DFT results

With DFT-r2SCAN, we obtain for CrGe (P2₁3) a G-modulus of 71 GPa and a tensile modulus of 161 GPa.

With r2SCAN+rVV10, we obtain for Ca3MgO (Pm-3m) a G-modulus of 27 GPa and a tensile modulus of 68 GPa.

Calculations on GaZnPS (R3m) with r2SCAN+rVV10 yield a G-modulus of 46 GPa and a tensile modulus of 118 GPa.

With DFT-r2SCAN, we obtain for YCoSi (P4/nmm) a G-modulus of 61 GPa and a tensile modulus of 152 GPa.

Calculations on Mo₄Nb₃Ti₂ (I4/mmm) with DFT-r2SCAN yield a G-modulus of 21 GPa and a tensile modulus of 61 GPa.

Calculations on stibnite Sb2S3 (Pnma) with r2SCAN+rVV10 yield a G-modulus of 17 GPa and a tensile modulus of 42 GPa.

Calculations on Sc2Zr (C2/m) with DFT-r2SCAN yield a G-modulus of 42 GPa and a tensile modulus of 104 GPa.

Calculations on ZnIn2SeS3 (P2/m) with r2SCAN+rVV10 yield a G-modulus of 21 GPa and a tensile modulus of 54 GPa.